Crystal, Symmetry, Functional, Formation energy per atom [eV/atom]
trigonal Cu2Al3, P-3m1, MACE-MPA-0 (machine-learned potential), -0.17
tetragonal MgAl2Se4, I-4, GGA-PBEsol, -0.95
monoclinic CaPt2BiSb, P21/m, r²SCAN, -0.70
MgHgS2, I-42d, r²SCAN, -0.92